Simulation summary

Task: estimate the r2SCAN meta-GGA result for Sn2GaMg9 [P4/mmm].
Answer: states at the Fermi level 0.32 per eV per atom

Q: What does r2SCAN meta-GGA give for Pd4Se [P-421c]?
A: The states at the Fermi level is 0.45 per eV per atom.